Simulation summary

[r2SCAN meta-GGA] Nb2CaSe4 in Pbcm, #57: formation enthalpy = -1.38 eV/atom
[r2SCAN meta-GGA] InAgMg in F-43m, #216, (210) surface plane: surface energy = 0.73 J/m^2